DFT results

According to DFT-LDA, GePd₂PtSi₃Ti in Pm (remark: doubtful: it includes the strain energy of another functional's geometry) has a formation energy referenced to the Pm phases of TiPt₃Si₃Ge and TiPd₃Si₃Ge of 17.68 meV per atom.